Simulation summary

| crystal | system | method | remark | result |
|---|---|---|---|---|
| amorphous Ga-Zn mixed oxide with a molar Ga-to-Zn ratio of 2:1 | O atom (bonded to 2 Ga and 1 Zn; 3.70 Å from the defect) at interstitial H (charge -1; as H on metal; nearest metals Ga at 1.7 Å, Ga at 1.8 Å, Ga at 3.2 Å, Ga at 3.3 Å and Ga at 3.6 Å) | LAK on r²SCAN geometries | such values missed their lab check; a learned potential made the glass; usually not the lowest form at this charge; includes a lasting rearrangement of the glass | quadrupole coupling C_Q of ¹⁷O 4.86 MHz |
| +2 charged peroxide defect (self-trapped holes) in amorphous indium gallium zinc oxide (In:Ga:Zn = 1:3:2) | charge +2, as a peroxide ion, with O bonded to Zn at 1.94 Å, Zn at 2.00 Å, and O bonded to Ga at 1.87 Å, Zn at 2.03 Å | r2SCAN | a learned potential made the glass; the holes would rather be in the valence band | O-O bond length 1.496 Å; highest harmonic wavenumber of the defect's atoms, with the host held 846 cm-1; mean Bader charge of that O -0.70 e |